the reaction Rh(C2H4)2(Cp)* → Rh(C2H4)(Cp)* + C2H4* on Rh(111) precovered with 5.1 H per nm², 1.57 nm² cell by rev-vdW-DF2 (remark: this method missed its lab check on clean surfaces' barriers; a lower path, on which other bonds change too, may exist; any barrier to entering the layer is left out; only an estimate, as no saddle converged) → energy of the transition state relative to the gas-phase reactant -0.18 eV
the reaction CH3CH(CH3)OH* → CH3CH(CH2)OH* + H* on Ru(0001) precovered with 1.9 (EtCp) per nm², 1.59 nm² cell by rev-vdW-DF2 (remark: this method missed its lab check on clean surfaces' barriers; any barrier to entering the layer is left out) → energy of the transition state relative to the gas-phase reactant 0.11 eV
SiH4* → SiH3* + H* on Mo(110) precovered with 8.0 O/nm², slab area 1.12 × 10⁻¹⁴ cm² per cell by optB88-vdW//rev-vdW-DF2 (remark: the same calculation in rev-vdW-DF2 missed its lab check on clean surfaces' barriers; the layer rearranges into a higher form than its reference, and a lower one may exist; the top lies below the separated reactants or products) → energy of the transition state relative to the gas-phase reactant -1.68 eV